Compound  Space group  Method  Result
BaPt2Sn  Pmmn, No. 59  DFT-r2SCAN  barium 5d density of states at the Fermi energy per eV per barium atom 0.40; platinum 5d density of states at the Fermi energy per eV per platinum atom 0.22; tin 5s density of states at the Fermi energy per eV per tin atom 0.051; tin 5p density of states at the Fermi energy per eV per tin atom 0.34
SrFe2In9  P6/mmm, No. 191  DFT-r2SCAN  strontium 4d density of states at the Fermi energy per eV per strontium atom 0.16; iron 3d density of states at the Fermi energy per eV per iron atom 0.80; indium 5s density of states at the Fermi energy per eV per indium atom 0.038; indium 5p density of states at the Fermi energy per eV per indium atom 0.17